DFT-r2SCAN run on tetragonal MgOsSi (P4/nmm) finished: density ρ = 8.00 g/cm3, decomposition energy (negative if stable) = 59 meV atom⁻¹, E_coh per atom = 5.15 eV/atom, Fermi-level density of states = 0.32 per eV per atom
r²SCAN+rVV10 run on orthorhombic Ba2Pd2Tl (Immm) finished: density ρ = 8.23 g/cm3, E_coh per atom = 3.69 eV/atom, Fermi-level density of states = 0.613 per eV per atom
vdW-DF3-opt2 run on orthorhombic ScOCl (scandium oxychloride) (Pmmn) finished: density ρ = 2.91 g/cm3, decomposition energy (negative if stable) = 19 meV atom⁻¹
DFT-r2SCAN run on orthorhombic CaVO3Cl (Pnma) finished: density ρ = 2.76 g/cm3, decomposition energy (negative if stable) = 4 meV atom⁻¹, E_coh per atom = 5.56 eV/atom
DFT-r2SCAN run on hexagonal BaSr2 (P6_3/mmc) finished: density ρ = 2.72 g/cm3, E_coh per atom = 1.81 eV/atom
DFT-r2SCAN run on tetragonal BaNiSi3 (I4mm) finished: density ρ = 5.03 g/cm3, decomposition energy (negative if stable) = 108 meV atom⁻¹, E_coh per atom = 4.49 eV/atom, Fermi-level density of states = 0.38 per eV per atom
DFT-r2SCAN run on cubic Pr2CuTl (Fm-3m) finished: density ρ = 8.37 g/cm3, decomposition energy (negative if stable) = 109 meV atom⁻¹, Fermi-level density of states = 0.89 per eV per atom
DFT-r2SCAN run on rhombohedral praseodymium aluminate finished: density ρ = 6.69 g/cm3, decomposition energy (negative if stable) = -98 meV atom⁻¹
DFT-r2SCAN run on hexagonal YIr3GaSi (P-6m2) finished: density ρ = 12.77 g/cm3, decomposition energy (negative if stable) = 44 meV atom⁻¹, E_coh per atom = 6.37 eV/atom, Fermi-level density of states = 0.35 per eV per atom
DFT-r2SCAN run on tetragonal ordered Cs0.5Na0.5HS (I4/m) finished: density ρ = 2.62 g/cm3, decomposition energy (negative if stable) = 13 meV atom⁻¹, E_coh per atom = 2.92 eV/atom
DFT-r2SCAN run on RbCd2 (Imma) finished: density ρ = 5.09 g/cm3, decomposition energy (negative if stable) = 35 meV atom⁻¹, E_coh per atom = 1.01 eV/atom, Fermi-level density of states = 0.60 per eV per atom
DFT-r2SCAN run on NaCa2BiH2 (Cmcm) finished: density ρ = 3.92 g/cm3, decomposition energy (negative if stable) = 57 meV atom⁻¹, E_coh per atom = 2.74 eV/atom
DFT-r2SCAN run on rhombohedral Zr4InC3 (R-3m) finished: density ρ = 6.81 g/cm3, decomposition energy (negative if stable) = 9 meV atom⁻¹, E_coh per atom = 6.93 eV/atom, Fermi-level density of states = 0.21 per eV per atom
DFT-r2SCAN run on hexagonal TiH (titanium monohydride) (P6_3/mmc) finished: density ρ = 4.38 g/cm3, decomposition energy (negative if stable) = 109 meV atom⁻¹, E_coh per atom = 3.82 eV/atom, Fermi-level density of states = 0.84 per eV per atom
DFT-r2SCAN run on orthorhombic ZrNbSi (Pnma) finished: density ρ = 6.50 g/cm3, decomposition energy (negative if stable) = -51 meV atom⁻¹, E_coh per atom = 6.41 eV/atom, Fermi-level density of states = 0.56 per eV per atom
r²SCAN+rVV10 run on orthorhombic CsPdTlSb2 (Cmcm) finished: density ρ = 6.83 g/cm3, decomposition energy (negative if stable) = 37 meV atom⁻¹, E_coh per atom = 3.02 eV/atom
DFT-r2SCAN run on monoclinic K4B5N5F4 (Pc) finished: density ρ = 2.37 g/cm3, decomposition energy (negative if stable) = 49 meV atom⁻¹, E_coh per atom = 5.45 eV/atom
r²SCAN+D4 run on hexagonal BN (boron nitride) (P6_3/mmc) finished: density ρ = 2.16 g/cm3, decomposition energy (negative if stable) = 12 meV atom⁻¹ [lab value: density = 2.27 g/cm³ (h-BN)]
DFT-r2SCAN run on trigonal SrAl2Si2 (P-3m1) finished: density ρ = 2.90 g/cm3, decomposition energy (negative if stable) = -62 meV atom⁻¹, E_coh per atom = 4.02 eV/atom, Fermi-level density of states = 0.08 per eV per atom
DFT-r2SCAN run on SrMg3Tl (I4mm) finished: density ρ = 4.20 g/cm3, decomposition energy (negative if stable) = 84 meV atom⁻¹, E_coh per atom = 1.95 eV/atom, Fermi-level density of states = 0.67 per eV per atom
DFT-r2SCAN run on orthorhombic NaLiAu (Pnma) finished: density ρ = 6.13 g/cm3, decomposition energy (negative if stable) = 43 meV atom⁻¹, E_coh per atom = 2.36 eV/atom, Fermi-level density of states = 0.27 per eV per atom
r²SCAN+rVV10 run on monoclinic YTh2Se4 (C2/m) finished: density ρ = 7.36 g/cm3, decomposition energy (negative if stable) = 77 meV atom⁻¹, E_coh per atom = 5.91 eV/atom, Fermi-level density of states = 0.40 per eV per atom
DFT-r2SCAN run on orthorhombic V2Re2OsSi (Cmmm) finished: density ρ = 14.31 g/cm3, E_coh per atom = 6.64 eV/atom, Fermi-level density of states = 0.245 per eV per atom
r²SCAN+rVV10 run on orthorhombic Ho2SeS2 (Immm) finished: density ρ = 5.89 g/cm3, decomposition energy (negative if stable) = 8 meV atom⁻¹